According to scalar-relativistic PBE0, an isolated neutral H–Li atom pair (lowest electronic state found, relative to the separate atoms) (remark: not checked against measurements) has an interaction energy (0.05 Å apart) of 691.8 eV, an interaction energy (0.07 Å apart) of 451.5 eV, an interaction energy (0.1 Å apart) of 277.0 eV, an interaction energy (0.125 Å apart) of 199.6 eV, an interaction energy (0.15 Å apart) of 150.7 eV and an interaction energy (0.2 Å apart) of 94.66 eV.
At the scalar-relativistic CCSD(T) level, an isolated pair of neutral La and Hg atoms (lowest electronic state found, relative to the separate atoms) (remark: not checked against measurements) shows an interaction energy (2.8 Å apart) of 0.221 eV and an interaction energy (3 Å apart) of 0.065 eV.
According to scalar-relativistic MP2, an isolated pair of neutral Ru and Bi atoms (lowest electronic state found, relative to the separate atoms) (remark: not checked against measurements; lacks spin-orbit coupling, which matters here; far from CCSD(T), as second order isn't enough) has an interaction energy (2.2 Å apart) of -3.046 eV.
At the scalar-relativistic Hartree-Fock level, an isolated neutral Ag–Ba atom pair (lowest electronic state found, relative to the separate atoms) (remark: not checked against measurements) shows an interaction energy (1.4 Å apart) of 52.47 eV, an interaction energy (1.5 Å apart) of 35.54 eV, an interaction energy (1.6 Å apart) of 24.43 eV, an interaction energy (1.8 Å apart) of 12.04 eV, an interaction energy (2 Å apart) of 6.232 eV and an interaction energy (2.2 Å apart) of 3.246 eV.